## tantalum mononitride [P-6m2], I at a vacancy trap on the Ta sublattice, I next to 6 N and 8 Ta, including the vacancy's formation, I taken from HI with release of H2, removed Ta referred to the pure element
PBEsol on rescaled r²SCAN geometries results
remark: not checked against measurements
solution energy (without zero-point energy): 8.24 eV
solution energy (with zero-point energy from r2SCAN): 8.26 eV

## dimolybdenum nitride [I4_1/amd], lithium interstitial defect
optB86b-vdW on r²SCAN geometries results
remark: not checked against measurements; the host's order may not be its lowest; the perfect host can distort, which makes this less sure
solution energy (against bulk Li): 3.17 eV